DFT results

According to LDA, the aluminum selenide Al6Se7 (P21/m, #11) (remark: doubtful: it includes the strain energy of another functional's geometry) has a ΔH_f of -0.67 eV atom⁻¹.